Simulation summary

formula	space group	system	theory	energy of formation [eV/atom]
Cu$_9$F$_{60}$Ta$_{10}$	P-1	-	r²SCAN+U	-3.01
Fe$_2$Ni$_3$Si$_3$	Cmcm	-	r2SCAN	-0.39
In$_3$N$_4$Y	P3m1	-	r2SCAN	-0.50
AuGeSn$_5$	P3m1	-	r2SCAN	0.03
LiO$_4$Tc	F-43m	-	r2SCAN	-1.76
Ba$_2$Sb$_6$Si	C2/c	-	r2SCAN	-0.44
Ag3VO4	P-43n	-	r2SCAN	-1.23
HgAlSiSb3	P4/nmm	-	r²SCAN+rVV10	0.17
Ge$_2$NbTi$_3$	P6$_3$/mcm	-	r2SCAN	-0.39
Bi$_4$Cu$_2$Sn$_2$Sr	Cmmm	-	r2SCAN	-0.07
Co3NiAlSi3	P21	-	r2SCAN	-0.51
Li2NiO2	Cmc21	-	r²SCAN+U	-1.64
TiW2Ni	P21/m	-	r2SCAN	-0.20
CCuF$_6$	C2/m	-	r²SCAN+rVV10	-1.90
C$_2$Ga$_2$Mg	P3	-	r2SCAN	-0.07
Gd$_2$NbO$_5$	Cm	-	r2SCAN	-3.41
C$_3$N$_6$Y$_2$	C2/m	-	r2SCAN	-0.94
Ga$_2$HfS$_6$Zn	P-31m	-	r²SCAN+rVV10	-0.94
Te$_3$Ti$_2$	Pbcn	-	r²SCAN+rVV10	-0.77
Au$_2$SiTi	I4/mmm	-	r2SCAN	-0.30
BaMnCrO6	P-1	-	r²SCAN+U	-2.23
Cr$_2$GeO$_5$	P2$_1$/c	-	r²SCAN+U	-2.20
AlBiSc$_2$Te$_5$	P2$_1$/m	-	r²SCAN+rVV10	-0.96
GeS$_4$Ta	Amm2	-	r²SCAN+rVV10	-0.77
MoO$_6$SbSc	P2$_1$	-	r²SCAN+rVV10	-2.46
At$_6$CdFr$_2$Sr	P2$_1$/c	-	r²SCAN+rVV10	-1.26
ScFeGe	P-62m	no spin	r2SCAN	-0.39
NNiTi$_5$	C2/m	-	r2SCAN	-0.70
SrV3Sb4	Fmmm	-	PBEsol	-0.37
Ge$_2$Sb$_5$Sn$_2$	P-3m1	-	r²SCAN+rVV10	0.02
Cu$_2$GeNiP$_4$	P2$_1$/c	-	r²SCAN+rVV10	-0.17
Ni$_3$Te$_5$	C2/m	-	r²SCAN+rVV10	-0.22